Simulation summary

Calculations on rhombohedral In₂AlGaO₆ (R3) (+2% biaxial (0001) strain at constant perpendicular cell length) with PBEsol yield a mean distance to the nearest neighbour of 1.984 Å, a shortest distance from Ga to its first shell of neighbours of 1.971 Å and a longest distance from Ga to its first shell of neighbours of 2.138 Å. With Stillinger-Weber (force field), we obtain for Cd5HgS5Se (P31m) a volume of 25.3 Å³ per atom. With PBEsol, we obtain for Hf8C5 (R-3m) (-1% biaxial strain in the (0001) plane) a volume of 14.8 Å³ per atom. Calculations on orthorhombic Ca₂Zn₃O₅ (Immm) with MACE-MPA-0 (machine-learned potential) yield a volume of 12.3 Å³ per atom.